Simulation summary

Hf0.5Zr0.5O2 (polar orthorhombic Pca2₁) doped with Pb on 6.25% of the cation sublattice and charge-balanced by vacancies on 3.12% of O sites, zero stress, single Hf15Zr15Pb2O62 SQS, single domain, axis 1 ∥ long axis, axis 3 ∥ P (fluorite reference) by LDA (remark: not checked against measurements) -> stiffness tensor element c44 85 GPa, stiffness tensor element c55 87 GPa, stiffness tensor element c66 111 GPa
ZrO2 (polar orthorhombic Pca2₁) doped with B on 6.25% of the cation sublattice and charge-balanced by vacancies on 1.56% of O sites, zero stress, single Zr30B2O63 SQS, single domain, axis 1 ∥ long axis, axis 3 ∥ P (fluorite reference) by PBEsol (remark: not checked against measurements) -> stiffness tensor element c44 67 GPa, stiffness tensor element c55 72 GPa, stiffness tensor element c66 102 GPa
ZrO2:(La,W) in the polar Pca2₁ phase, on 6.25% and 3.12% of cation sites respectively, zero stress, single Zr29La2WO64 SQS, single domain, axis 1 ∥ long axis, axis 3 ∥ P (fluorite reference) by PBEsol (remark: not checked against measurements) -> stiffness tensor element c44 77 GPa, stiffness tensor element c55 73 GPa, stiffness tensor element c66 107 GPa
polar orthorhombic (Pca21) Hf0.5Zr0.5O2 with Al on 6.25% of the cation sites and compensating vacancies on 1.56% of the O sites, (001) film at +2% biaxial strain, one quasi-random Hf15Zr15Al2O63 cell, single domain, axis 1 the long one and 3 along the polarization as counted from fluorite by r2SCAN+rVV10 (remark: not checked against measurements) -> stiffness tensor element c44 73 GPa, stiffness tensor element c55 30 GPa, stiffness tensor element c66 77 GPa